First-principles data

1. trigonal BaTa2O6 (P-31m), under biaxial strain of +1.6% in the (0001) plane, other dimensions fixed: PBEsol E_strained − E_unstrained 7.542 meV per atom, mean in-plane normal stress in the tension-positive convention 5.117 GPa
2. BaSrAuP (F-43m): LDA atomic volume 27 A^3/atom
3. LiAgGa2Te4 (I-4): vdW-DF3-opt1 calculated Eg 1.0 eV
4. monoclinic MgCdNb2S7 (C2): HSE06 maximum zone-centre phonon frequency ω_max of the modelled cell 449.2 cm-1
5. orthorhombic BiMoN3 (Cmcm), constrained to the YMoN3 lattice: r2SCAN (remark: without LO-TO splitting) highest-frequency Γ mode without LO–TO splitting 912 cm-1
6. tetragonal ordered Mg0.5Zn0.5Au (P4/mmm): r2SCAN ρ(300 K) 8 μΩ-cm
7. NaK3Br4 (Cmmm): r2SCAN total (electronic + ionic) dielectric constant 6
8. orthorhombic CaTlAlS4 (Cmcm): PBEsol elastic-constant Debye temperature TD 217.1 K
9. tetragonal NbMoN (P4/nmm): r2SCAN lattice parameter along the a axis 3.090 Å, lattice parameter c 7.800 Å, density 9.045 g/cm^3, mean nearest-neighbour distance 2.168 Å [measured: a = 3.095, c = 7.799 Å]
10. tetragonal BaGaAlTe4 (P4/nbm): r2SCAN+D3(BJ)-ATM electron effective mass 0.28 mₑ
11. rhombohedral Mo2W5 (R-3m): r2SCAN softest optical mode frequency at q = 0 (negative if unstable) 144.8 cm-1
12. TaTiPd2Cu2Al2 (P-4m2): MS-PBEl atomic volume 15 A^3/atom
13. cubic In4Sb3Bi (P-43m), under biaxial strain of +4.5% in the (001) plane, other dimensions fixed: r2SCAN mean nearest-neighbour distance 2.941 Å, shortest bond length from In to its first coordination sphere 2.933 Å, maximum first-shell In–neighbour separation r_max 2.985 Å
14. orthorhombic PbCdSn2Se4 (Pmmm): AM05 calculated Eg 0.0 eV
15. rhombohedral KLi2Sb (R3m): LDA electron effective mass 0.18 mₑ
16. orthorhombic Cd3SnSe2Te2 (Fmm2): LDA softest optical mode frequency at q = 0 (negative if unstable) 27.81 cm-1